First-principles data

Formula	Symmetry	Case	Method	Result
GeSiC	P-3m1, No. 164	neutral C vacancy (V_C), 24-atom supercell, elemental reference states	PBEsol	formation energy E_f 0.93 eV
ordered Cs₂Sr₀.₅Ca₀.₅MgBi₂	I-42m, No. 121	-	PET-MAD-S 1.6 (machine-learned potential)	mean atomic volume 43.5 Å3/atom
Ta₆Zn₇(10-11) surface	R-3m, No. 166	4.3-Å-thick slab	r2SCAN	nearest-neighbor distance averaged over all atoms 2.534 angstrom; film thickness (nucleus to nucleus) 3.403 angstrom; minimum distance between any two atoms 2.466 angstrom
TiCo₂Sn(110) surface	P4/mmm, No. 123	6.5-Å-thick slab	LDA	DOS within ~0.2 eV of E_F 0.704 states/eV per atom; largest local magnetic moment (spin contribution) 0.001 μB
KTlInTiCl6	R3	-	MACE-MPA-0 (machine-learned potential)	transverse wave speed c_T in a polycrystalline solid 1.259 km s⁻¹; Debye temperature from elastic wave velocities 134.6 K
AgGa2Al3	C2/m	(010) surface, 8.7 Å film	r2SCAN	surface energy γ 0.75 J/m^2
Zn₆TeSe₅	C2, No. 5	-	SevenNet-l3i5 (machine-learned potential)	bulk modulus B 61 GPa
CaPtSn(10-10) surface	P-62m, No. 189	12.7-Å-thick slab	PBEsol	surface energy γ 1.04 J/m^2